HSE gives ZrZnBi (I4/mmm) an elastic constant C33 of 142.0 GPa, an elastic constant C44 of 38.48 GPa, a Poisson's ratio (Hill average) of 0.266, a longitudinal speed of sound in a polycrystal of 3.678 km/s, a transverse speed of sound in a polycrystal of 2.076 km/s and an elastic Debye temperature of 242.5 K.
optB88-vdW gives NbCo2Ti (Fm-3m) (remark: without LO-TO splitting) a highest zone-center phonon of 239 cm-1.
r²SCAN predicts that InCu2 (C2/c) (under biaxial strain of -1.2% in the (010) plane) has a lattice constant a of 8.006 Å, a lattice constant b of 4.883 Å, a lattice constant c of 5.386 Å, a density of 9.158 g/cm³, a mean distance to the nearest neighbour of 2.590 Å and a shortest distance from In to its first shell of neighbours of 2.677 Å.
HSE gives ringwoodite (Mg2SiO4) (-3% axial strain in the [111] direction) a theoretical smallest direct gap of 7.055 eV. When unstrained Mg2SiO4 (forsterite, Pnma) is measured, the band gap is 8.7 eV (300 K, normal-incidence specular reflectance).
MACE-MPA-0 (machine-learned potential) predicts that In2Cu3PdZr2 (P-4m2) has a shear modulus (Hill average) of 51.85 GPa, a Young's modulus (Hill average) of 136.3 GPa, an elastic constant C11 of 205.3 GPa, an elastic constant C12 of 56.48 GPa, an elastic constant C13 of 103.5 GPa and an elastic constant C33 of 164.5 GPa.
r²SCAN predicts that AlGa2CuSc3Ge2 (Amm2) has a volume of 17.1 Å³/atom.
GGA-PBEsol predicts that Ti2Mg2SrO7 (Imm2) has a hole mass (harmonic mean over directions) of 1.548 m_e.
HSEsol gives ScNaTe2 (P6_3/mmc) a volume of 28.5 Å³/atom.
GGA-PBEsol predicts that Ga4AlN2As3 (R3m) (+1% biaxial strain in the (0001) plane) has a theoretical band gap of 0.00 eV.
MACE-MPA-0 (machine-learned potential) gives NaBHfO4 (I-4) (cell parameters taken from NaBTiO4) a lowest optical phonon at the zone centre (negative if imaginary) of 110.5 cm⁻¹.
r²SCAN gives BeZn4S3Te2 (R3m) (remark: without LO-TO splitting) a highest zone-center phonon of 509 cm-1.
r²SCAN predicts that ZnAuPdLa (R3m) (remark: without LO-TO splitting) has a highest zone-center phonon of 178 cm-1.